DFT results

Calculations on gaseous MnEt(CO)5 (name: pentacarbonyl(ethyl)manganese) with ωB97X-D3(BJ) yield a Hirshfeld charge on the Mn atom of -0.04 e, a Hirshfeld charge on the ethyl ligand of -0.12 e, a least positive Hirshfeld charge on one carbonyl ligand of -0.01 e and a most positive Hirshfeld charge on one carbonyl ligand of 0.04 e.
Calculations on gaseous MnCp(CO)2(OH2) (name: aquadicarbonyl(cyclopentadienyl)manganese) with ωB97X-D3(BJ) yield a Hirshfeld charge on the Mn atom of 0.02 e, a Hirshfeld charge on the cyclopentadienyl ligand of 0.00 e, a Hirshfeld charge on each carbonyl ligand of -0.12 e and a Hirshfeld charge on the aqua ligand of 0.22 e.